First-principles data

compound; symmetry; system; theory; remark; result; lab value
cubic cobaltosic oxide; -; (001) in-plane biaxial strain of +4.5%; PBE; doubtful; "mass per unit volume 6.132 g cm⁻³; mean nearest-neighbour (NN) spacing 1.901 angstrom; shortest O–neighbor distance in the first coordination shell 1.894 angstrom; longest O bond length in the first coordination shell 1.964 angstrom; out-of-plane strain ε_⊥ for the (001) orientation -7.855 %"; unstrained Co3O4 (spinel, Fd-3m): density 6.07 g/cm³
ZrC₂; I4₁/amd; -; PBE; -; "mass per unit volume 3.767 g cm⁻³; mean nearest-neighbour (NN) spacing 2.206 angstrom; a-axis lattice constant 4.330 angstrom; c 10.84 angstrom; average distance from the C site to its 3 nearest neighbors 2.232 angstrom"; -
silver gallium disulfide; Amm2; -; PBEsol; -; "mass per unit volume 5.295 g cm⁻³; mean nearest-neighbour (NN) spacing 2.432 angstrom; a-axis lattice constant 3.492 angstrom; unit cell dimension b 3.478 angstrom; c 12.48 angstrom; average distance from the Ag site to its 4 nearest neighbors 2.481 angstrom"; AgGaS2 (chalcopyrite, I-42d): density 4.7 g/cm³ (298 K)
SnCdSeTe; P4/mmm; -; PBEsol; -; "mass per unit volume 6.796 g cm⁻³; mean nearest-neighbour (NN) spacing 2.927 angstrom; a-axis lattice constant 4.274 angstrom; c 5.855 angstrom; average distance from the Cd site to its 6 nearest neighbors 2.991 angstrom"; -